HSE06+SOC predicts that holes in Ba₃Ir(CN)₃ [No. 176] has a Seebeck coefficient at 300 K and a carrier concentration of 1e+18 cm⁻³ of 687 uV/K, a Seebeck coefficient at 300 K and a carrier concentration of 1e+19 cm⁻³ of 489 uV/K, a Seebeck coefficient at 300 K and a carrier concentration of 1e+20 cm⁻³ of 290 uV/K and a Seebeck coefficient at 300 K and a carrier concentration of 1e+21 cm⁻³ of 93 uV/K.
HSE06+SOC predicts that holes in Mg2CdSe3 [Cc] has a Seebeck coefficient at 300 K and a carrier concentration of 1e+18 cm⁻³ of 567 uV/K, a Seebeck coefficient at 300 K and a carrier concentration of 1e+19 cm⁻³ of 370 uV/K, a Seebeck coefficient at 300 K and a carrier concentration of 1e+20 cm⁻³ of 187 uV/K and a Seebeck coefficient at 300 K and a carrier concentration of 1e+21 cm⁻³ of 63 uV/K.
r²SCAN gives AgCrZrSe₄ [No. 74] a volume of 24 Å³ per atom.
r²SCAN gives Li2PbO3 [C2/c] a Fröhlich α (electrons) of 2.11, a binding energy of the electron polaron of 124 meV, an electron-polaron mass m_pol of 0.61 m₀ and an average energy of the polar longitudinal-optic modes of 57 meV.